DFT results

crystal, space group, system, method, mean atomic volume [Å³/atom]
Pt₅Cr, #123, (001) plane strained biaxially by +0.5%, vdW-DF2, 17